When tetragonal Ba2SnBi [P4/mmm] is calculated with PBEsol+D3, the electronic DOS in a window of about ±0.4 eV centered on the Fermi energy is 0.566 states/eV per atom.

We ran hybrid DFT (HSE06) on rhombohedral Al [R-3m] and found that its electronic DOS in a window of about ±0.4 eV centered on the Fermi energy is 0.320 states/eV per atom and its maximum zone-centre vibrational frequency of the computational cell is 292.2 cm^-1.

We ran DFT (r2SCAN) on TiB [Pnma] and found that its electronic DOS in a window of about ±0.4 eV centered on the Fermi energy is 0.492 states/eV per atom.

When tetragonal HfCo2Al [I4/mmm] is calculated with vdW-DF, the electronic DOS in a window of about ±0.4 eV centered on the Fermi energy is 0.528 states/eV per atom, the spin polarization ratio near the Fermi energy is 35.81 % and the highest spin magnetic moment among all atomic sites is 0.560 Bohr magnetons.

When Pd9In2Sn [P-3m1] is calculated with HISS, the electronic DOS in a window of about ±0.4 eV centered on the Fermi energy is 0.353 states/eV per atom, the Hill shear modulus is 49.59 GPa, the Hill Young's modulus E_H is 134.8 GPa, the maximum zone-centre vibrational frequency of the computational cell is 201.1 cm^-1, the ν_VRH is 0.360 and the polycrystalline longitudinal elastic wave velocity v_l is 4.464 km/s.

We ran DFT-PBEsol on tetragonal AuZnAl4 [I41/amd] and found that its electronic DOS in a window of about ±0.4 eV centered on the Fermi energy is 0.240 states/eV per atom, its Hill shear modulus is 52.49 GPa, its Hill Young's modulus E_H is 133.2 GPa, its C11 is 146.2 GPa, its C12 is 72.69 GPa and its C13 is 71.21 GPa.

When tetragonal Cs2CoCl5F [I4mm] is calculated with DFT-PBEsol, the electronic DOS in a window of about ±0.4 eV centered on the Fermi energy is 0.677 states/eV per atom, the spin polarization ratio near the Fermi energy is -63.14 %, the Hill shear modulus is 5.89 GPa, the Hill Young's modulus E_H is 15.08 GPa, the maximum zone-centre vibrational frequency of the computational cell is 531.0 cm^-1 and the highest spin magnetic moment among all atomic sites is 0.791 Bohr magnetons.

We ran DFT (r2SCAN) on RuPt [Pmma] and found that its electronic DOS in a window of about ±0.4 eV centered on the Fermi energy is 1.448 states/eV per atom and its maximum zone-centre vibrational frequency of the computational cell is 208.3 cm^-1.

We ran rev-vdW-DF2 on trigonal TiSb2Rh9 [P-3m1] (constrained to the TiV2Rh9 lattice) and found that its electronic DOS in a window of about ±0.4 eV centered on the Fermi energy is 0.659 states/eV per atom.

When trigonal Zr3PtSe8 [P-3m1] (6 GPa) is calculated with GFN1-xTB (tight binding) (remark: doubtful: it relaxed to a cell whose proportions differ from the given one's by over 8%), the electronic DOS in a window of about ±0.4 eV centered on the Fermi energy is 1.218 states/eV per atom.

When hexagonal Gd2In [P63/mmc] is calculated with HISS, the electronic DOS in a window of about ±0.4 eV centered on the Fermi energy is 0.665 states/eV per atom, the spin polarization ratio near the Fermi energy is 48.03 % and the highest spin magnetic moment among all atomic sites is 7.455 Bohr magnetons.

When In5AlN3As3 [P3m1] is calculated with rev-vdW-DF2, the electronic DOS in a window of about ±0.4 eV centered on the Fermi energy is 0.110 states/eV per atom.

When hexagonal YAl3C3 [P63/mmc] (constrained to the ScAl3C3 lattice) is calculated with DFT-PBEsol, the electronic DOS in a window of about ±0.4 eV centered on the Fermi energy is 0.058 states/eV per atom.

When tetragonal Zr4FeNi [I422] is calculated with hybrid DFT (HSE06), the electronic DOS in a window of about ±0.4 eV centered on the Fermi energy is 0.705 states/eV per atom, the maximum zone-centre vibrational frequency of the computational cell is 220.3 cm^-1 and the mixing enthalpy with respect to I4/mcm Zr2Ni and I4/mcm Zr2Fe is 11.25 meV atom⁻¹.

We ran DFT (r2SCAN) on orthorhombic ScPdAg [Fmm2] and found that its electronic DOS in a window of about ±0.4 eV centered on the Fermi energy is 0.514 states/eV per atom and its maximum zone-centre vibrational frequency of the computational cell is 240.4 cm^-1.

When monoclinic Al5N2SbP2 [Cm] is calculated with DFT (r2SCAN), the electronic DOS in a window of about ±0.4 eV centered on the Fermi energy is 0.092 states/eV per atom, the maximum zone-centre vibrational frequency of the computational cell is 688.4 cm^-1 and the mixing enthalpy with respect to Imm2 Al5N2P3 and Imm2 Al5N2Sb3 is 15.43 meV atom⁻¹.

We ran DFT-PBEsol on tetragonal ordered In2.5Ga0.5S4 [I-4] (+2% [110] uniaxial strain, lateral dimensions fixed) and found that its electronic DOS in a window of about ±0.4 eV centered on the Fermi energy is 0.254 states/eV per atom, its E_strained − E_unstrained is 2.269 meV atom⁻¹ and its uniaxial stress σ (positive in tension) is 1.542 GPa.

When Y2CO [R-3m] is calculated with DFT (r2SCAN) (remark: doubtful: the average over energy may be far from the value at the Fermi level itself, and can even change the other way), the electronic DOS in a window of about ±0.4 eV centered on the Fermi energy is 0.180 states/eV per atom.

We ran DFT (LDA) on hexagonal Zr6NiGa2 [P-62m] and found that its electronic DOS in a window of about ±0.4 eV centered on the Fermi energy is 1.111 states/eV per atom.

When rhombohedral TaW2B6 [R-3m] is calculated with DFT-PBEsol, the electronic DOS in a window of about ±0.4 eV centered on the Fermi energy is 0.330 states/eV per atom and the maximum zone-centre vibrational frequency of the computational cell is 899.2 cm^-1.

When TiMoGeC3 [P3m1] (-1.6% biaxial strain in the (0001) plane) is calculated with LAK, the electronic DOS in a window of about ±0.4 eV centered on the Fermi energy is 0.172 states/eV per atom.

We ran DFT (r2SCAN) on orthorhombic La3PbO2 [Fmmm] and found that its electronic DOS in a window of about ±0.4 eV centered on the Fermi energy is 0.413 states/eV per atom and its maximum zone-centre vibrational frequency of the computational cell is 365.7 cm^-1.

We ran DFT-PBEsol on Zr2TiMo3N6 [P312] and found that its electronic DOS in a window of about ±0.4 eV centered on the Fermi energy is 0.331 states/eV per atom, its Hill shear modulus is 186.0 GPa, its Hill Young's modulus E_H is 466.0 GPa, its C11 is 472.6 GPa, its C12 is 215.4 GPa and its C13 is 188.5 GPa.

We ran AM05 on orthorhombic Mn4Zn3GaGe4 [Amm2] and found that its electronic DOS in a window of about ±0.4 eV centered on the Fermi energy is 0.482 states/eV per atom, its spin polarization ratio near the Fermi energy is -24.92 % and its highest spin magnetic moment among all atomic sites is 2.201 Bohr magnetons.